MACE-MPA-0 (machine-learned potential) gives Hf5C4N (R-3m) (+3.6% biaxial strain in the (0001) plane) a mean atomic volume of 13.0 Å³/atom.
HSE06@PBE predicts that Sn4S2SeTe (Pm) has a theoretical Eg^dir of 0.994 eV.
LDA predicts that TiHf2Si6 (C222) has a heat of formation of -0.61 eV/atom.
PBE+U predicts that CsGdCdTe3 (Cmcm) has a max. atomic spin moment ms of 6.880 Bohr magnetons.